Formula, Symmetry, Case, Functional, Result
In₂GaBSb₃P, Pmm2, -, r2SCAN meta-GGA, mass density 5.521 g/cm^3; mean distance to the closest neighbouring atom 2.412 Å; a-axis length 4.146 Å; b lattice parameter 8.379 Å; lattice parameter c 6.117 Å; average Sb nearest-neighbor distance 2.344 Å
SrMgIn₂Al, I4̄m2, -, DFT (PBEsol), electronic density of states near the Fermi level (within about 0.2 eV) 0.271 states/eV per atom; modulus of rigidity (Hill average) 28.70 GPa; Young's modulus E in the Hill approximation 71.12 GPa; elastic stiffness c11 71.14 GPa; elastic stiffness c12 34.28 GPa; elastic stiffness c13 26.27 GPa
NaAg₂BiBr₃Cl₃, P1, -, DFT (PBEsol), mean high-frequency relative permittivity 4.500; mean long-wavelength refractive index 2.121
Cs2La2SSe3, P3m1, "+1.5% biaxial strain in the (0001) plane, other dimensions held", PET-MAD-S 1.6 (machine-learned potential), elastic strain energy 4.026 meV atom⁻¹; average in-plane stress (tensile positive) 1.190 GPa
Sc₃CoAl₃Ge₂, P6̄2m, -, r2SCAN meta-GGA, electronic density of states near the Fermi level (within about 0.2 eV) 0.314 states/eV per atom
MgCN2, R-3m, at 8 GPa, r2SCAN meta-GGA, atomic volume 10.1 Å³ per atom
HfGe₃O₈, P2/m, lattice fixed to that of HfTi₃O₈, r2SCAN meta-GGA, mean distance to the closest neighbouring atom 1.963 Å; mean distance d_avg of the 6 nearest atoms from the Ge site 1.958 Å
NaLi₂PBr₆, R3̄, -, r2SCAN meta-GGA, mass density 3.458 g/cm^3; mean distance to the closest neighbouring atom 2.643 Å; a-axis length 6.668 Å; lattice parameter c 20.48 Å; mean distance d_avg of the 6 nearest atoms from the P site 2.590 Å